{"formula": "CaTh31", "sg": "Pm-3m", "xc": "r²SCAN", "enthalpy of formation [eV per atom]": 0.03}
{"formula": "Tl2S3", "sg": "R-3m", "xc": "r2SCAN+rVV10", "net spin moment [μB per atom]": 0.00}
{"formula": "LaZn3Ge", "sg": "Cmcm", "xc": "PBEsol", "ρ_calc [g/cc]": 7.26, "energy above the lowest-energy combination of other phases [meV/atom]": -13, "N(EF) [per eV per atom]": 0.32}
{"formula": "Tl3AsSe4", "sg": "Pnma", "xc": "r2SCAN+rVV10", "shear modulus of elasticity [GPa]": 7, "E-modulus [GPa]": 19}
{"formula": "Pd3Se4", "sg": "Fd-3m", "case": "(111) surface", "xc": "r²SCAN", "E_ads(S) from r2SCAN [eV]": 0.03}
{"formula": "MgZn2Se3", "sg": "Imm2", "xc": "HSE06", "calculated band gap [eV]": 2.72}
{"formula": "CaMnGeO4", "sg": "Pnma", "case": "gap: HSE06, wavelength: 589, thickness: 500", "xc": "r2SCAN+U with independent particles and HSE06's gap, where absorption reaches 1 per μm", "remark": "0.82 eV above the gap", "optical absorption edge taken at α = 1 μm⁻¹ [eV]": 4.27}
{"formula": "Ga16Al16SbAs31", "sg": "Fmm2", "xc": "r2SCANh", "calculated energy gap including spin-orbit interaction [eV]": 1.78, "ρ_calc [g/cc]": 4.53, "energy above the lowest-energy combination of other phases [meV/atom]": 10}
{"formula": "Ba8Sr7Bi8In8ZrO48", "sg": "P1", "xc": "B3LYP", "ρ_calc [g/cc]": 7.02, "energy above the lowest-energy combination of other phases [meV/atom]": 46}
{"formula": "Ce2Co3Ge5", "sg": "Ibam", "xc": "r²SCAN", "ρ_calc [g/cc]": 8.16, "energy above the lowest-energy combination of other phases [meV/atom]": 2, "atomisation energy per atom [eV per atom]": 4.69, "N(EF) [per eV per atom]": 0.65}
{"formula": "Ca5MnO6", "sg": "C2/m", "xc": "r2SCANh", "net spin moment [μB per atom]": 0.00}
{"formula": "Mg3InN", "sg": "Pm-3m", "xc": "r2SCAN+rVV10", "shear modulus of elasticity [GPa]": 52, "E-modulus [GPa]": 127}